{"compound": "CdZnTeSe", "space_group": "Pmm2, #25", "method": "Stillinger-Weber (force field)", "ΔH_mix relative to CdZnTe₂ (P-4m2) and CdZnSe₂ (P-4m2) [meV/atom]": 15.75}
{"compound": "Cd2Zn2TeSe3", "space_group": "Fmm2", "method": "PBE+D3", "remark": "doubtful: it includes the strain energy of another functional's geometry", "ΔH_mix relative to CdZnTe₂ (P-4m2) and CdZnSe₂ (P-4m2) [meV/atom]": 9.093}